First-principles data

Task: estimate the HSE06 result for VMn₃S₄ in R3̄m, No. 166.
Answer: computed VBM–CBM gap 2.22 eV

Q: What does r²SCAN give for MgZr2N3 in Pnma?
A: The cell volume per atom is 11.6 Å^3/atom.

Task: estimate the r²SCAN result for ScHf3TaC5 in R-3m.
Answer: crystallographic density D_x 11.15 g/cc, signed distance to the hull of all other phases (positive above) 91 meV atom⁻¹, cohesive energy of the solid 7.81 eV atom⁻¹ and density of states at the Fermi level 0.19 per eV per atom

Task: estimate the r2SCAN+U result for CrCoO₄ in Cmcm, No. 63.
Answer: formation energy from the elements -1.59 eV atom⁻¹

Task: estimate the r²SCAN result for GaCd₂AgS₄ in Pmn2₁, No. 31.
Answer: formation energy from the elements -0.72 eV atom⁻¹

Task: estimate the r2SCAN+rVV10 result for Hf₃MnSe₇ in P3̄, No. 147.
Answer: crystallographic density D_x 7.16 g/cc, signed distance to the hull of all other phases (positive above) 17 meV atom⁻¹ and cohesive energy of the solid 5.27 eV atom⁻¹

Q: What does r²SCAN give for a (0001)-oriented surface of Hg₄Zr₅C₂N₂ in P3̄m1, No. 164 (remark: on (0001), next to Hg)?
A: The activation barrier E_a for dissociative adsorption of H₂(g) calculated with the r2SCAN functional is 1.59 eV, the transition-state (TS) energy for H₂ splitting at the r2SCAN level is 1.59 eV and the r2SCAN dissociative adsorption energy of H₂ (adjacent fragments) is 1.16 eV.

Q: What does HSE06 give for W₃Be₂P₄N₁₂ in Cmcm, No. 63?
A: The computed direct band gap is 3.18 eV and the bandgap calculated with spin–orbit coupling (SOC) is 3.04 eV.

Q: What does HSE06 give for Ga₃Bi₃La₂O₁₂ in P6₃, No. 173?
A: The cell volume per atom is 16.9 Å^3/atom.

Task: estimate the a hydrogen-like model (on r2SCAN+rVV10's band mass) result for N substituting for C (N_C) in 3C-SiC in F4̄3m, No. 216 (remark: a hydrogen-like estimate).
Answer: dopant donor ionisation energy from the conduction-band edge 0.04 eV and deepest defect transition level, from the nearer of the VBM and CBM 0.04 eV

Q: What does r²SCAN give for a (102̄)-oriented surface of Mo₄TiHf₁₂Sc₇N₂₄ in P1, No. 1?
A: The E_surf is 2.18 J m-2.

Task: estimate the r2SCAN+rVV10 result for CsBa3Si4 in P21/m.
Answer: surface energy γ of the lowest-energy face in its most stable termination 0.22 J m-2

Q: What does r²SCAN give for a (001)-oriented surface of SnRh₄FeMn₂ in Pmmn, No. 59?
A: The vacuum work function is 4.48 eV.

Q: What does r²SCAN give for ReTi₁₅Mg₄N₂₀ in P2/m, No. 10 (remark: the magnetic order is undecided)?
A: The maximum magnetic moment on an individual atom is 0.19 Bohr magnetons, the μ_0M is 0.01 T, the magnitude of the spin polarisation of the Fermi-level density of states is 1 % and the energetic preference for ferromagnetism over the lowest-lying alternative ordering is 0.0 meV per magnetic atom.

Q: What does HSE06 give for Ca₃SrSe₄ in Pm3̄m, No. 221?
A: The computed direct band gap is 2.99 eV and the bandgap calculated with spin–orbit coupling (SOC) is 2.85 eV.

Q: What does r²SCAN give for Er3RhB4 in P-6m2 (remark: 4f levels left out)?
A: The computed VBM–CBM gap is 0.00 eV.